crystal	space group	system	functional	remark	result
h-BN	P63/mmc, hexagonal	complex of O on the N site and a B-on-N antisite defect, +1 charge state, lattice parameters fixed at experimental values	DFT (r2SCAN)	-	net atomic charge from Bader analysis for one B atom 0.8 Å from the center of the defect 1.00 e; net atomic charge from Bader analysis for one B atom 1.3 Å from the center of the defect 0.69 e; net atomic charge from Bader analysis for one B atom 1.9 Å from the center of the defect 2.24 e; net atomic charge from Bader analysis for one B atom 2.1 Å from the center of the defect 1.22 e; average net Bader charge of 2 nitrogen atoms at a distance of 2.2 Å from the defect centre -2.20 e; net atomic charge from Bader analysis for one B atom 2.7 Å from the center of the defect 2.25 e
ZrSi2	Cmcm, orthorhombic	diffusion of interstitial B, B substitutional on a Si site by kick-out in the ground state, highest saddle of [001] migration, B coordinated by 2 Si, host Si atoms off their lattice sites	DFT (r2SCAN)	-	Bader charge on B -1.98 e; volume of the B atom's Bader basin 14.1 Å^3
an extra B atom in amorphous Ti35Al15N50	-	in one cell, at the most stable site, with nearby atoms N 1.44, N 1.46, N 1.53, Ti 2.39, Al 2.41 Å away	DFT (r2SCAN)	a most stable site has a host atom moved to another place, and a lower one may have been missed; a learned potential made the glass	B Bader charge 2.19 e; approximate partial volume of B -5.2 Å^3; largest displacement of any host atom (here Al) 3.58 Å